DFT results

formula & symmetry & case & method & remark & result \\
\hline
Li8Cr3Si6F6 & I4/mmm, No. 139 & - & r²SCAN & the magnetic order is undecided & maximum local magnetic moment 0.94 μ_B; μ_0M_s 0.10 T; absolute value of the spin polarization at E_F 93 %; ferromagnetic stabilization energy relative to the lowest competing magnetic order 0.0 meV per magnetic atom \\
LiSi & Fd-3m & - & r²SCAN & - & total magnetic moment per atom 0.0 μB per atom \\
SnSb2Te4 & P63mc, No. 186 & temperature: 600, bands: hse06, carriers: holes, doping: 19 & AMSET without the carriers' screening of phonons (r²SCAN's bands fitted to HSE06's, with spin-orbit coupling) & - & p-type Seebeck coefficient S (10¹⁹ cm⁻³, 600 K, AMSET) 224 μV/K; AMSET power factor S²σ at optimal hole doping at 600 K 15.9 μW/(cm K²); peak thermoelectric power factor (PF) for holes along the most favorable axis calculated with AMSET at 600 K 25.6 μW/(cm K²); p-type power factor anisotropy at 600 K (AMSET, best-axis peak over worst-axis value at the same doping) 2.1; maximum p-type thermoelectric figure of merit at 600 K (assumed κ_L) 0.45 \\
La2InH & P4/nmm, No. 129 & - & DFT-LDA & - & compression modulus 52 GPa \\
Pr3Os4Ge13 & Pm-3n & - & r²SCAN & - & Fermi velocity v_F 2.44 10⁵ m/s \\
FeCo4Al3 & P4/mmm & - & r²SCAN & - & formation energy per atom -0.4 eV per atom \\
Li5Si3B12 & I-4m2 & - & r²SCAN & - & ρ_calc 1.79 g/cm³; E_compound − E_competing phases 86 meV/atom; cohesive energy (E_coh) 4.97 eV per atom; N(E_F) 0.06 per eV per atom \\
Na2Sn2O3 & I213, No. 199 & - & r²SCAN+rVV10 & - & ρ_calc 4.89 g/cm³; E_compound − E_competing phases 138 meV/atom; cohesive energy (E_coh) 4.09 eV per atom \\
Cu2Pa4O11 & C2221, No. 20 & - & r²SCAN+U & - & formation energy per atom -3.3 eV per atom \\
Y3InC2 (010) & Pmmn, No. 59 & - & r²SCAN & - & WF 3.9 eV \\
TaW3O12(NO2) & R-3m, No. 166 & element: O & HSE06, with a core hole and no reference & - & mean O 1s core-level binding energy from HSE06 core-hole calculations 527.49 eV \\
LuBO3 & R-3c, No. 167 & - & PBE0 & - & calculated E_gap 6.2 eV \\
Sr4Ge3N2 & P21/m, No. 11 & - & r²SCAN+rVV10 & - & total magnetic moment per atom 0.0 μB per atom \\
TlGaF6 & R-3, No. 148 & - & HSE06 with spin-orbit coupling where it matters, at 300 K & - & n-type DOS effective mass m_d* at the HSE06 level 0.57 mₑ \\
YBiTe & P4/nmm & (110) surface & r²SCAN+rVV10 & - & WF 4.0 eV \\
CsRb2Hf3Ge3TaO16 & Cm, No. 8 & - & r²SCANh & - & calculated minimum direct band gap 5.37 eV; ρ_calc 4.55 g/cm³; E_compound − E_competing phases 37 meV/atom \\
Ti2TaN3 & P63/mmc & - & r²SCAN & - & compression modulus 316 GPa \\
BiTiWO6 & R3, No. 146 & - & r²SCAN & - & cell volume per atom 13 Å3/atom \\
PbAs2Te4 (20-1) & P21/m, No. 11 & - & r²SCAN+rVV10 & - & surface energy per unit area 0.3 J m⁻² \\
1T-SnSe2 & P-3m1, No. 164 & - & a thermal average over PBEsol's bands (fitted to HSE06's) & - & n-type conductivity effective mass from HSE06 bands 0.286 mₑ \\
BePO2N & Cc & (110) surface & r²SCAN & - & surface energy per unit area 0.9 J m⁻² \\
ZrTi2N4 & Fd-3m & (100) surface & r²SCAN & may be polar & surface energy per unit area 2.2 J m⁻² \\
Tl2PdAs4Se6S2 & P-1, No. 2 & - & HSE & - & calculated E_gap 1.5 eV \\
LuNbO3 & Pnma, No. 62 & - & an independent-particle absorption spectrum (r²SCAN, shifted to HSE06's gap) & - & calculated offset of the absorption edge above E_g 0.16 eV; birefringence Δn at 589 nm 0.463; refractive index at a wavelength of 589 nm 3.24 \\
Mg6NiO8 & Fm-3m & - & phonons at Γ and the response to a field (r²SCAN+U) & - & relative permittivity ε_r (static, AMSET input) 8.4; effective polar phonon energy 78 meV \\
Mg3BiN & P63/mmc & - & r²SCAN & - & formation energy per atom -0.6 eV per atom \\
Al6Si6B7N7Se6 & P3, No. 143 & - & r²SCAN+rVV10 & - & formation energy per atom -0.9 eV per atom \\
MgInAlS4 & I-4, No. 82 & - & r²SCAN+rVV10 & - & formation energy per atom -1.2 eV per atom \\
TiV2 & P-3m1, No. 164 & - & r²SCAN+rVV10 & - & ρ_calc 5.55 g/cm³; E_compound − E_competing phases 29 meV/atom; cohesive energy (E_coh) 4.91 eV per atom; N(E_F) 1.20 per eV per atom \\
Sr2OBr2 & Ibam, No. 72 & - & r²SCAN, averaged at 300 K, over all directions & - & average hole effective mass 4.55 mₑ \\
thiospinel CuHf2S4 & - & - & r²SCAN & - & cell volume per atom 20 Å3/atom \\
CuHgO2 & C2/m & temperature: 300, grain: 50 & Boltzmann equation in PET-OMat, on a structure that the potential relaxed and DFT didn't & - & orientationally averaged lattice thermal conductivity κ_lat with grain-boundary scattering (d = 50 nm, T = 300 K, ML potential, BTE) 6.13 W/mK \\